With r²SCAN, we obtain for Sr on Zr's site in HfZrO4 (space group Cmmm) a QTAIM charge of the Sr atom with the defect in the 0 charge state of 1.58 e and a QTAIM charge of the Sr atom with the defect in the -2 charge state of 1.59 e.